Calculated properties

## Ag$_{24}$CdSn$_7$ (Imm2)
r2SCAN results
crystal density: 9.80 g/cm^3
signed distance to the hull of all other phases (positive above): 16 meV per atom
cohesive energy of the solid: 2.89 eV/atom
D(E$_F$): 0.27 per eV per atom

## (1 0 0) CdCu$_2$Se$_2$SnTe$_2$ surface (C2)
r²SCAN+rVV10 results
γ$_{surf}$: 0.39 J/m²

## B$_8$Si$_2$Y$_5$ (P4/mbm)
r2SCAN results
E$_f$: -0.75 eV/atom

## (1 0 1) defect chalcopyrite Al$_2$Te$_4$Zn surface
r2SCAN results
remark: may be polar
γ$_{surf}$: 0.39 J/m²